First-principles data

ZnCuSrF7 [C2/c, monoclinic] by r2SCAN meta-GGA => ρ_calc 4.79 g/cm3, energy relative to competing phases 23 meV per atom, cohesion energy 4.02 eV per atom
CoB [I41/amd, tetragonal] by r2SCAN meta-GGA => ρ_calc 7.55 g/cm3, cohesion energy 5.71 eV per atom, total density of states (TDOS) at E_F 0.379 per eV per atom; vs experimental value: CoB (Pnma): density = 7.25 g/cm³ (single crystal, 291 K, specific gravity)
AgGeF3 [P21/c, monoclinic] by r2SCAN meta-GGA => ρ_calc 4.60 g/cm3, energy relative to competing phases 32 meV per atom, cohesion energy 3.79 eV per atom
1T-VS2 [P-3m1] by r2SCAN+rVV10 => ρ_calc 3.62 g/cm3, cohesion energy 4.73 eV per atom, total density of states (TDOS) at E_F 0.152 per eV per atom
Sc2ZrTaN5 [P-1] by r2SCAN meta-GGA => ρ_calc 6.30 g/cm3, energy relative to competing phases 44 meV per atom, cohesion energy 6.85 eV per atom
Ta4N [C2/c] by r2SCAN meta-GGA => ρ_calc 15.80 g/cm3, energy relative to competing phases 38 meV per atom, cohesion energy 7.91 eV per atom, total density of states (TDOS) at E_F 0.45 per eV per atom
MgGeAs2 [Pna21, orthorhombic] by r2SCAN+rVV10 => ρ_calc 4.18 g/cm3, cohesion energy 3.34 eV per atom
ZrGaAuO4 [P2/c, monoclinic] by r2SCAN meta-GGA => ρ_calc 7.76 g/cm3, cohesion energy 5.61 eV per atom
InLi5O4 [Pmmn, orthorhombic] by r2SCAN meta-GGA => ρ_calc 3.34 g/cm3, energy relative to competing phases 79 meV per atom, cohesion energy 4.05 eV per atom
Cu2RuTe3 [Pm] by r2SCAN+rVV10 => ρ_calc 8.27 g/cm3, energy relative to competing phases 58 meV per atom, cohesion energy 3.93 eV per atom, total density of states (TDOS) at E_F 0.22 per eV per atom
Ta2Se5 [P21/m, monoclinic], no spin by r2SCAN+rVV10 => ρ_calc 7.83 g/cm3, total density of states (TDOS) at E_F 0.33 per eV per atom
Y2V3Ni [C2] by r2SCAN meta-GGA => ρ_calc 5.67 g/cm3, energy relative to competing phases 216 meV per atom, cohesion energy 4.40 eV per atom, total density of states (TDOS) at E_F 0.84 per eV per atom